crystal, system, functional, remark, result
glassy In2O3, "In atom (bonded to 5 O at 2.06 to 2.26 Å), defect-free quenched configuration #5", LAK on r2SCAN geometries, "such values missed their lab check, which had only other elements; a learned potential made the glass", ¹¹⁵In NQCC (C_Q) 124 MHz
amorphous oxide with a metal composition of In:Ga:Zn = 2:1:1, "In atom (bonded to 6 O; 3.79 Å from the defect) at an O vacancy holding one H (charge -1; as H on metal; the missing O was bonded to 1 In, 1 Ga and 1 Zn; nearest metals Ga at 1.5 Å, In at 1.9 Å, Zn at 2.4 Å, Ga at 3.4 Å and Ga at 3.6 Å)", DFT (r2SCAN), "such values missed their lab check, which had only other elements; a learned potential made the glass; it may ionize in a larger cell; metals trap two of the electrons, and in HSE06 such forms are almost never as stable as charge +1", ¹¹⁵In NQCC (C_Q) 115 MHz; EFG tensor asymmetry 0.25